Within DFT (PBEsol), RuCu2O2F4 (#12) is found to have a directional harmonic mean hole mass ⟨1/mh*⟩⁻¹ of 1.881 mₑ and a median optical transition energy of 1.212 eV.
Within GAM, HfTaO4 (#129) (under 15 GPa) (remark: doubtful: the average over energy may be far from the value at the Fermi level itself, and can even change the other way) is found to have an electronic DOS in a window of about ±0.4 eV centered on the Fermi energy of 0.669 states/eV per atom.
Within HSE12s, MnIrCoPb (#216) is found to have a total magnetic moment per atom of 1.50 Bohr magnetons per atom.
Within HSE06 hybrid DFT, SrSiF6 (R-3) (remark: doubtful: it relaxed to a cell whose proportions differ from the given one's by over 8%) is found to have a photon energy at which the absorption coefficient reaches 10 μm⁻¹ of 10.73 eV, an optical reflectivity at a wavelength of 589 nm of 1.769 %, a refractive index n (λ = 589 nm) of 1.307, an imaginary refractive index (589 nm) of 0.000, a refractive index n (λ = 193 nm) of 1.344 and an imaginary refractive index (193 nm) of 0.000.
Within EAM (force field), B2 PtAl (#221) is found to have a C11 of 46.72 GPa, a C12 of 122.7 GPa and a C44 of 33.99 GPa.
Within HSEsol+SOC, Cs2ZnSi (#63) (-3% isotropic strain within the (001) plane) is found to have a computed bandgap energy of 1.03 eV.
OsO2F4 (#169) (+1% isotropic strain within the (0001) plane) was studied in DFT-LDA, where its volume equals 11.9 Å^3/atom.
Within r2SCAN meta-GGA, ZrRuMnAl (#216) (uniaxial strain ∥ [001]: +1.6%, transverse dimensions constant) is found to have a total magnetic moment per atom of 0.90 Bohr magnetons per atom.
InGeBi (#8) was studied in PET-OMat-S (machine-learned potential), where its E_form equals 0.15 eV per atom.
SrScAgTe3 (#63) was studied in HSE06 hybrid DFT, where its computed bandgap energy equals 0.98 eV.
Al3Se2S (#156) was studied in rev-vdW-DF2, where its frequency of the lowest Γ-point optical mode (negative values denote imaginary frequencies) equals 18.27 cm⁻¹.
Ti2MoSe2Te4 (#156) was studied in r2SCAN+rVV10, where its volume equals 26.1 Å^3/atom.